First-principles data

## hexagonal Co6MoW [P-6m2]
PET-OMat-S (machine-learned potential) results
ΔEf: -0.08 eV atom⁻¹

## tetragonal HfZn4SiO8 [I-4]
GGA-PBE results
remark: doubtful: it includes the strain energy of another functional's geometry
ΔEf: -2.06 eV atom⁻¹

## orthorhombic TaBiCa2O6 [Pmm2]
r2SCAN+rVV10 results
ΔEf: -2.63 eV atom⁻¹

## W3Fe [R-3m]
r²SCAN results
remark: doubtful: it includes the strain energy of another functional's geometry
ΔEf: 0.18 eV atom⁻¹

## Hf2S2SeTe [Cm]
revTPSS results
remark: doubtful: it includes the strain energy of another functional's geometry
ΔEf: -1.34 eV atom⁻¹

## tetragonal In2Pt8Te [P4/mmm]
SevenNet-0 (machine-learned potential) results
ΔEf: -0.30 eV atom⁻¹

## orthorhombic Zr2LaNaO6 [Imm2]
r²SCAN results
ΔEf: -3.51 eV atom⁻¹

## trigonal TiWSeTe3 [P3m1]
rSCAN results
remark: doubtful: it includes the strain energy of another functional's geometry
ΔEf: -0.51 eV atom⁻¹